amorphous In-Zn oxide (In:Zn = 1:1), O atom (bonded to 3 In and 1 Zn; 2.73 Å from the defect) at an O vacancy holding one H (charge -1; as H on metal; the missing O was bonded to 4 In; nearest metals In at 1.9 Å, In at 2.1 Å, In at 2.3 Å, In at 2.6 Å and Zn at 3.1 Å) by LAK on r2SCAN geometries (remark: such values missed their lab check; a learned potential made the glass; it may ionize in a larger cell; metals trap two of the electrons, and in HSE06 such forms are almost never as stable as charge +1) -> quadrupole coupling C_Q of ¹⁷O 1.88 MHz
a-InGaZnO4 at a low density of 5.53 g/cm³, O atom (bonded to 2 Ga and 1 Zn at 1.82 to 2.01 Å), quenched structure 6, no defects by r²SCAN (remark: such values missed their lab check; a learned potential made the glass) -> quadrupole coupling C_Q of ¹⁷O 4.93 MHz, field-gradient asymmetry η 0.81
amorphous In-Ga oxide (In:Ga = 1:5), O atom (bonded to 3 Ga; 2.81 Å from the defect) (the higher in coupling of 2 such) at interstitial H (charge +1; as a hydroxyl; nearest metals Ga at 2.5 Å, Ga at 2.5 Å, Ga at 2.7 Å, Ga at 2.8 Å and Ga at 3.1 Å) by LAK on r2SCAN geometries (remark: such values missed their lab check; a learned potential made the glass) -> quadrupole coupling C_Q of ¹⁷O 5.62 MHz
amorphous-phase In2O3, O atom (bonded to 4 In; 3.35 Å from the defect) at interstitial H (charge -1; as a hydroxyl; nearest metals In at 2.9 Å, In at 2.9 Å, In at 2.9 Å, In at 3.0 Å and In at 3.0 Å) by r²SCAN (remark: such values missed their lab check; a learned potential made the glass; it may ionize in a larger cell; metals trap two of the electrons, and in HSE06 such forms are almost never as stable as charge +1; includes a lasting rearrangement of the glass; the sign means little, as η is near 1) -> quadrupole coupling C_Q of ¹⁷O 2.46 MHz, field-gradient asymmetry η 0.97
a-InGaZnO (In:Ga:Zn = 1:1:2), O atom (bonded to 1 Ga and 2 Zn; 3.68 Å from the defect) at an O vacancy (charge +2; the missing O was bonded to 2 In and 1 Ga; nearest metals In at 2.2 Å, Ga at 2.5 Å, In at 2.5 Å, Zn at 3.4 Å and In at 3.9 Å) by r²SCAN (remark: such values missed their lab check; a learned potential made the glass; includes a lasting rearrangement of the glass) -> quadrupole coupling C_Q of ¹⁷O 4.69 MHz, field-gradient asymmetry η 0.09
amorphous In-Ga-Zn oxide (In:Ga:Zn = 2:1:3), O atom (neighbours Ga at 1.86 Å (which has 4 O), Zn at 2.11 Å (4 O), Zn at 2.13 Å (4 O), In at 2.19 Å (5 O); 2.4 Å from the defect) at an O vacancy holding one H (charge +1; as H on metal; the missing O was bonded to 2 In, 1 Ga and 1 Zn; nearest metals In at 2.1 Å, In at 2.3 Å, Ga at 2.3 Å, Zn at 3.0 Å and Zn at 3.4 Å) by HSE06 on r2SCAN geometries (remark: such values missed their lab check; a learned potential made the glass) -> quadrupole coupling C_Q of ¹⁷O -2.06 MHz, field-gradient asymmetry η 0.47
a-InGaZnO (In:Ga:Zn = 5:1:6), O atom (bonded to 1 In, 1 Ga and 2 Zn at 1.92 to 2.18 Å), quenched structure 3, no defects by HSE06 on r2SCAN geometries (remark: such values missed their lab check; a learned potential made the glass) -> quadrupole coupling C_Q of ¹⁷O 1.19 MHz
amorphous In-Ga-Zn oxide (In:Ga:Zn = 5:1:3), O atom (bonded to 2 In and 2 Zn; 3.46 Å from the defect) at an O vacancy (charge 0; the missing O was bonded to 2 In and 2 Zn; nearest metals Zn at 1.7 Å, Zn at 1.8 Å, In at 2.4 Å, In at 2.7 Å and Zn at 2.7 Å) by LAK on r2SCAN geometries (remark: such values missed their lab check; a learned potential made the glass; the sign means little, as η is near 1) -> quadrupole coupling C_Q of ¹⁷O -1.35 MHz
a-InGaZnO (In:Ga:Zn = 2:1:2), O atom (bonded to 3 In at 2.09 to 2.12 Å), quenched structure 2, no defects by r²SCAN (remark: such values missed their lab check; a learned potential made the glass) -> quadrupole coupling C_Q of ¹⁷O 4.31 MHz, field-gradient asymmetry η 0.81
a-InGaZnO (In:Ga:Zn = 3:1:2), O atom (bonded to 2 In and 1 Ga; 2.95 Å from the defect) at an O vacancy (charge +2; the missing O was bonded to 4 In; nearest metals In at 2.0 Å, In at 2.3 Å, In at 2.4 Å, In at 2.4 Å and Ga at 3.3 Å) by HSE06 on r2SCAN geometries (remark: such values missed their lab check; a learned potential made the glass; includes a lasting rearrangement of the glass) -> quadrupole coupling C_Q of ¹⁷O 6.45 MHz
Ga-Zn-O in the amorphous phase (Ga:Zn at. ratio 1:2), O atom (bonded to 1 Ga and 3 Zn; to 4 Zn without the defect; 2.72 Å from the defect) at interstitial H (charge -1; as H on metal; nearest metals Zn at 1.6 Å, Zn at 1.8 Å, Zn at 2.8 Å, Zn at 3.2 Å and Ga at 3.3 Å) by r²SCAN (remark: such values missed their lab check; a learned potential made the glass; usually not the lowest form at this charge; includes a lasting rearrangement of the glass) -> quadrupole coupling C_Q of ¹⁷O 2.44 MHz, field-gradient asymmetry η 0.48
amorphous-phase Ga2O3, O atom (bonded to 3 Ga at 1.87 to 1.97 Å) (the 3rd highest in coupling of 3 such), quenched structure 2, no defects by r²SCAN (remark: such values missed their lab check; a learned potential made the glass) -> quadrupole coupling C_Q of ¹⁷O 3.31 MHz, field-gradient asymmetry η 0.85